Simulation summary

When the band of the C-C stretch of CH3 bonded to C (one mode per cell) at the reacting site after the step O-SiMe3* + ZnEt2 → O-ZnEt* + SiMe3Et (earlier: SiMe3(NMe2) binds at O-H and loses NMe2 as HNMe2) on hydroxylated α-Al2O3(0001) slab bearing 15.3 bridging OH per square nanometer of surface (lateral cell size 1.4 nm²) is calculated with r²SCAN+rVV10 (remark: not checked against measurements; the product may have lower forms), the integrated IR absorption intensity per cell, polarised along the surface normal is 1.0 km/mol.